We ran anisotropic Eliashberg theory in r²SCAN on CaYRh₄ intermetallic [F4̄3m, #216] (spin-orbit: if heavy) and found that its anisotropic Eliashberg Tc (r2SCAN, with any spin-orbit correction) is 0.4 K.

We ran anisotropic Eliashberg theory in r²SCAN on the barium palladium sulfide Ba₃Pd₂S [Cmmm, #65] (spin-orbit: if heavy) and found that its anisotropic Eliashberg Tc (r2SCAN, with any spin-orbit correction) is 0.0 K.

When the niobium beryllium silicide NbBeSi [P6₃/mmc, #194] (spin-orbit: if heavy) is calculated with anisotropic Eliashberg theory in r²SCAN, the anisotropic Eliashberg Tc (r2SCAN, with any spin-orbit correction) is 0.7 K.

When γ-Nb₄N₃ is calculated with anisotropic Eliashberg theory in r²SCAN, the anisotropic Eliashberg Tc (r2SCAN, with any spin-orbit correction) is 14.7 K.